Formula & Symmetry & Case & Theory & Remark & Result \\
\hline
Ni2SbPS6 & P31m & neutral Sb-on-Ni antisite, 30-atom cell, from the pure elements & PET-OMat-S (machine-learned potential) & doubtful: it includes the strain energy of another functional's geometry & defect formation enthalpy ΔHf 1.2 eV \\
NaSbO2 & C2/c & - & PBEsol & - & hole effective mass (harmonic mean over directions) 0.855 m_e; modulus of rigidity (Hill average) 23.35 GPa; modulus of elasticity (Hill average) 58.77 GPa; VRH Poisson's ratio 0.258; aggregate compressional wave velocity VP 3.841 km/s \\
Zr₂Pb₂Se₅S & #6 & - & PBE & doubtful: the average over energy may be far from the value at the Fermi level itself, and can even change the other way & D(E) averaged from about 0.4 eV below to about 0.4 eV above EF 0.254 states/eV per atom \\
WSSe & #160 & free-standing 2D crystal, 1-layer slab & LDA & - & hole effective mass (harmonic mean over directions) 0.483 m_e \\